Simulation summary

V5Mo4Al [C2/m] by r2SCAN+rVV10 → mean surface energy of the equilibrium morphology 3.041 J/m2, flatness of the equilibrium crystal habit 1.01, elongation of the Wulff shape 1.03, equilibrium morphology sphericity 0.96, formation energy at a particle size of 5 nm 0.218 eV atom⁻¹
CoMn3Si4 [R3] by PBEsol → mean surface energy of the equilibrium morphology 2.531 J/m2, flatness of the equilibrium crystal habit 1, elongation of the Wulff shape 1.01, equilibrium morphology sphericity 0.96, formation energy at a particle size of 5 nm -0.342 eV atom⁻¹
GaFeNiO4 [P4_122] by r2SCAN → mean surface energy of the equilibrium morphology 1.565 J/m2, fraction of the Wulff shape covered by the predominant {hkl} family 35 %, flatness of the equilibrium crystal habit 1.01, elongation of the Wulff shape 1, equilibrium morphology sphericity 0.94, formation energy at a particle size of 5 nm -1.559 eV atom⁻¹
Sc2SiTe [I4_1/amd] by r2SCAN+rVV10 → mean surface energy of the equilibrium morphology 0.786 J/m2, fraction of the Wulff shape covered by the predominant {hkl} family 45 %, flatness of the equilibrium crystal habit 1, elongation of the Wulff shape 1.16, equilibrium morphology sphericity 0.87, formation energy at a particle size of 5 nm -0.876 eV atom⁻¹
Ir2Hf3Y [Pmc2_1] by r2SCAN → mean surface energy of the equilibrium morphology 1.77 J/m2, fraction of the Wulff shape covered by the predominant {hkl} family 19 %, flatness of the equilibrium crystal habit 1.14, elongation of the Wulff shape 1.04, equilibrium morphology sphericity 0.96, formation energy at a particle size of 5 nm -0.519 eV atom⁻¹
NiGeTeO6 [P4_2nm] by r2SCAN+U+rVV10 → mean surface energy of the equilibrium morphology 1.68 J/m2, flatness of the equilibrium crystal habit 1
GaBe2CuTe4 [I-4] by r2SCAN+rVV10 → mean surface energy of the equilibrium morphology 0.576 J/m2, elongation of the Wulff shape 1, equilibrium morphology sphericity 0.89, formation energy at a particle size of 5 nm -0.259 eV atom⁻¹
Bi3TlCs4 [Pmm2] by r2SCAN → mean surface energy of the equilibrium morphology 0.15 J/m2, fraction of the Wulff shape covered by the predominant {hkl} family 50 %, flatness of the equilibrium crystal habit 2.235, elongation of the Wulff shape 1.06, formation energy at a particle size of 5 nm -0.388 eV atom⁻¹
Ta2TiB4 [Immm] by r2SCAN → mean surface energy of the equilibrium morphology 3.456 J/m2, fraction of the Wulff shape covered by the predominant {hkl} family 38 %, flatness of the equilibrium crystal habit 1.01, elongation of the Wulff shape 1.04, equilibrium morphology sphericity 0.95, formation energy at a particle size of 5 nm -0.693 eV atom⁻¹
FeZn [P4/nmm] by r2SCAN → mean surface energy of the equilibrium morphology 1.579 J/m2, fraction of the Wulff shape covered by the predominant {hkl} family 27 %, flatness of the equilibrium crystal habit 1.15, elongation of the Wulff shape 1, equilibrium morphology sphericity 0.93, formation energy at a particle size of 5 nm 0.192 eV atom⁻¹
Sn2CuCoZr2 [I-42d] by r2SCAN+rVV10 → mean surface energy of the equilibrium morphology 2.10 J/m2, fraction of the Wulff shape covered by the predominant {hkl} family 44 %, flatness of the equilibrium crystal habit 1, elongation of the Wulff shape 1.02, equilibrium morphology sphericity 0.96, formation energy at a particle size of 5 nm -0.234 eV atom⁻¹
BiZr2Sc [I-4] by r2SCAN → mean surface energy of the equilibrium morphology 1.13 J/m2, fraction of the Wulff shape covered by the predominant {hkl} family 41 %, flatness of the equilibrium crystal habit 1, elongation of the Wulff shape 1.08, equilibrium morphology sphericity 0.94, formation energy at a particle size of 5 nm -0.168 eV atom⁻¹
Sc2SbS [R-3m] by r2SCAN+rVV10 → mean surface energy of the equilibrium morphology 0.674 J/m2, fraction of the Wulff shape covered by the predominant {hkl} family 100 %, flatness of the equilibrium crystal habit 1, elongation of the Wulff shape 1.03, formation energy at a particle size of 5 nm -1.451 eV atom⁻¹
HgY4S2 [Cmcm] by PBEsol → mean surface energy of the equilibrium morphology 1.028 J/m2, fraction of the Wulff shape covered by the predominant {hkl} family 50 %, flatness of the equilibrium crystal habit 1.03, elongation of the Wulff shape 1.08, equilibrium morphology sphericity 0.90, formation energy at a particle size of 5 nm -1.249 eV atom⁻¹
Sc3AlO6 [Ia-3] by r2SCAN+rVV10 → mean surface energy of the equilibrium morphology 1.278 J/m2, fraction of the Wulff shape covered by the predominant {hkl} family 100 %, flatness of the equilibrium crystal habit 1, elongation of the Wulff shape 1, equilibrium morphology sphericity 0.85, formation energy at a particle size of 5 nm -3.592 eV atom⁻¹
Ca2Pd4Al3 [Cmce] by r2SCAN+rVV10 → mean surface energy of the equilibrium morphology 1.372 J/m2, fraction of the Wulff shape covered by the predominant {hkl} family 29 %, flatness of the equilibrium crystal habit 1.08, elongation of the Wulff shape 1.05, equilibrium morphology sphericity 0.96, formation energy at a particle size of 5 nm -0.632 eV atom⁻¹
HfScN2 [R-3m] by PBEsol → mean surface energy of the equilibrium morphology 1.56 J/m2, fraction of the Wulff shape covered by the predominant {hkl} family 100 %, flatness of the equilibrium crystal habit 1, elongation of the Wulff shape 1, equilibrium morphology sphericity 0.81, formation energy at a particle size of 5 nm -1.893 eV atom⁻¹
Sc3Hf2Sb3 [Cmcm] by r2SCAN → mean surface energy of the equilibrium morphology 0.85 J/m2, fraction of the Wulff shape covered by the predominant {hkl} family 53 %, flatness of the equilibrium crystal habit 1.56, elongation of the Wulff shape 1.01, equilibrium morphology sphericity 0.84, formation energy at a particle size of 5 nm -0.668 eV atom⁻¹
Zr3Sc2C4 [C2/m] by PBEsol → mean surface energy of the equilibrium morphology 1.643 J/m2, fraction of the Wulff shape covered by the predominant {hkl} family 56 %, flatness of the equilibrium crystal habit 1.21, elongation of the Wulff shape 1.02, equilibrium morphology sphericity 0.84, formation energy at a particle size of 5 nm -0.556 eV atom⁻¹
Zr3GeO8 [I-42m] by PBEsol → mean surface energy of the equilibrium morphology 1.46 J/m2, fraction of the Wulff shape covered by the predominant {hkl} family 36 %, flatness of the equilibrium crystal habit 1.12, elongation of the Wulff shape 1, equilibrium morphology sphericity 0.959, formation energy at a particle size of 5 nm -2.958 eV atom⁻¹
half-Heusler MgPtSb [F-43m] by r2SCAN+rVV10 → mean surface energy of the equilibrium morphology 1.16 J/m2, fraction of the Wulff shape covered by the predominant {hkl} family 43 %, flatness of the equilibrium crystal habit 1, elongation of the Wulff shape 1, equilibrium morphology sphericity 0.95, formation energy at a particle size of 5 nm -0.572 eV atom⁻¹
SnHg3Li3 [R3m] by r2SCAN+rVV10 → mean surface energy of the equilibrium morphology 0.63 J/m2, fraction of the Wulff shape covered by the predominant {hkl} family 30 %, flatness of the equilibrium crystal habit 1, elongation of the Wulff shape 1.01, equilibrium morphology sphericity 0.96, formation energy at a particle size of 5 nm -0.212 eV atom⁻¹
Sr4BaO5 [R-3m] by r2SCAN → mean surface energy of the equilibrium morphology 0.54 J/m2, fraction of the Wulff shape covered by the predominant {hkl} family 100 %, flatness of the equilibrium crystal habit 1, elongation of the Wulff shape 1, equilibrium morphology sphericity 0.81, formation energy at a particle size of 5 nm -2.827 eV atom⁻¹
NbGe [Cmcm] by r2SCAN → mean surface energy of the equilibrium morphology 0.82 J/m2, fraction of the Wulff shape covered by the predominant {hkl} family 76.6 %, flatness of the equilibrium crystal habit 1.05, elongation of the Wulff shape 1.28, equilibrium morphology sphericity 0.87, formation energy at a particle size of 5 nm -0.155 eV atom⁻¹